Calculations on Li3PaU3S8 in R-3m with HSE06 yield a theoretical E_gap of 0.07 eV.